DFT results

monoclinic PbMgSr2Te4 (space group P2/m) / PBEsol / static dielectric constant ε_0: 20.3